We ran rev-vdW-DF2 on CH3C(CH)CH3 on the Al/Co-terminated (110) surface of CoAl and found that its nearest-neighbour C_ads–Co_surf distance is 1.95 angstrom, its nearest-neighbour C_ads–Al_surf distance is 2.16 angstrom, its nearest-neighbour H_ads–Al_surf distance is 2.00 angstrom and its longest C-C bond length in the adsorbate is 1.52 angstrom.

We ran r2SCAN+rVV10 on CO on bare CoSi2(111) terminated by a Si-Co-Si trilayer (coverage 0.91 per nm², intact) and found that its shortest interfacial C-Co bond, adsorbate C to substrate Co is 1.74 angstrom and its largest change in C-O bond length on adsorption is 0.026 angstrom.

We ran vdW-DF2 on CO adsorbed on bare Co(0001) (coverage 1.19 per nm², intact) and found that its shortest interfacial C-Co bond, adsorbate C to substrate Co is 1.99 angstrom.

We ran rev-vdW-DF2 on SiCH2CHCH2 on the Co/Si-terminated (100) surface of CoSi and found that its nearest-neighbour C_ads–Co_surf distance is 2.07 angstrom, its nearest-neighbour Si_ads–Co_surf distance is 2.30 angstrom, its shortest adsorbate-surface Si-Si bond length is 2.49 angstrom, its length of the longest C-H bond within the adsorbed species is 1.10 angstrom, its longest C-C bond length in the adsorbate is 1.50 angstrom and its r(C–Si) within the adsorbate is 1.95 angstrom.